Compound & Symmetry & System & Theory & Remark & Result \\
\hline
Cd5Hg2Au3Pd3 & C2/m, monoclinic & - & r²SCAN & - & density 12.93 g/cm³; energy above competing phases 29 meV/atom; cohesive energy 2.48 eV/atom; states at Fermi level 0.31 per eV per atom \\
La3SmFe2Ga2O12 & R32 & - & r²SCAN & - & energy of formation -2.9 eV/atom \\
BeLi2B4C4 & P21/m, monoclinic & - & r2SCAN+rVV10 & - & theoretical band gap 0.5 eV \\
RhIrSnTe & Pmn21 & - & r2SCAN+rVV10 & - & volume 19 Å³/atom \\
Bi2Ni2CoS2 & C2/m, monoclinic & (001) surface plane & r²SCAN & on (001), next to Co and Ni & energy of H2's fragments side by side in r2SCAN 0.92 eV \\
V7NbTi6S26 & P-3, trigonal & - & r²SCAN & the magnetic order is undecided & largest atomic moment 1.86 μB; magnetisation 0.00 T; lead of parallel spins over the best other order -23 meV per magnetic atom \\
Bi3Ca2Sr2K3F20 & Cmmm, orthorhombic & (010) surface plane & r²SCAN & - & ionization energy 7.1 eV \\
Tl2Ba2Te3 & I213 & - & r2SCAN+rVV10 & - & energy of formation -1.3 eV/atom \\